Computed values

- a shorted capacitor of wurtzite Al0.67Sc0.33N (0001) between Ti-ended TiN(111) electrodes, 8 cation planes thick, ordered alloy with zigzag chains of the rarer cation, rock-salt TiN strained to fit the film, single domain, with Si in place of all the outermost cations at its top interface, polarized toward the top interface, at the interface that the polarization points toward: r2SCAN+rVV10 (remark: not checked against measurements; the electrode is strained by up to 5.6%; the film reconstructed here) areal number density of film N to electrode Ti contacts 3.6 per nm², minimum distance between N in the film and Ti in the electrode 2.47 angstrom, avg. contact length, film N to electrode Ti 2.47 angstrom, areal number density of film Si to electrode Ti contacts 32.6 per nm², minimum distance between Si in the film and Ti in the electrode 2.53 angstrom, avg. contact length, film Si to electrode Ti 2.67 angstrom